DFT results

| Compound | Space group | Case | Theory | Result |
|---|---|---|---|---|
| Cl6SiTl2 | Fm-3m | - | HSE06+BSE | binding energy of the first direct exciton 0.877 eV; refractive index at 589 nm including excitonic effects 2.132 |
| Ca3WO6 (tricalcium tungstate) | C2/m | +3% uniaxial strain along [100] | HSE06+BSE | binding energy of the first direct exciton 1.171 eV; E_X (lowest bright state) 3.967 eV; refractive index at 589 nm including excitonic effects 2.174 |
| AlBN2 | Pmc21 | +0.5% biaxial strain in the (001) plane | HSE06+BSE | binding energy of the first direct exciton 0.414 eV; E_X (lowest bright state) 5.558 eV; refractive index at 589 nm including excitonic effects 2.251 |
| Sr2NH | R3m | - | HSE06+BSE | binding energy of the first direct exciton 0.491 eV; E_X (lowest bright state) 2.403 eV |